Simulation summary

| crystal | system | method | result |
|---|---|---|---|
| INT2 for Zr–O cleavage by HF in the ZrO<sub>2</sub> cluster model Zr(OH)<sub>3</sub>-OZr(OH)<sub>3</sub> in aqueous solution | no further explicit waters, etchant at 1 mol/L, a path on which the metal first binds the new group; at this point: with the bond whole and a new group other than water on the metal | ωB97M-V/SMD//B3LYP-D4 | Zr-O WBO (bond to leaving group) 0.35; central Zr atomic charge (IAO) 1.82 e; partial charge on the leaving oxygen from intrinsic atomic orbital analysis -0.81 e; bond order (Wiberg) of the new Zr–F linkage 0.66 |
| second transition state in the aqueous cleavage of the Zr-O bond of Zr(OSiH3)2(OH)-OSiH3 (a cluster model of a silicate of Zr) by HF with H3O⁺ | 3 further explicit waters, etchant at 1 mol/L, its parts already together, a path on which the metal first binds the new group; at this point: 2 H transfers | ωB97M-V/SMD//B3LYP-D4 | Zr-O WBO (bond to leaving group) 0.78; central Zr atomic charge (IAO) 1.75 e; partial charge on the leaving oxygen from intrinsic atomic orbital analysis -0.95 e |